First-principles data

r²SCAN gives BaNi3Se4 (P-1) (no spin) a volume of 21 Å³/atom.
r2SCAN+rVV10 predicts that SnNbF<sub>6</sub> (C2/m) has a largest atomic moment of 0.52 μB, a magnetisation of 0.00 T and a lead of parallel spins over the best other order of -5 meV per magnetic atom.
HSE06 predicts that CdMn<sub>3</sub>Ti<sub>2</sub>O<sub>8</sub> (Imm2) has an energy of formation of -2.4 eV/atom.
r²SCAN gives Sr<sub>2</sub>FeAuS<sub>4</sub> (Cmcm) a density of 4.45 g/cm³, an energy above competing phases of 107 meV/atom and a cohesive energy of 4.26 eV/atom.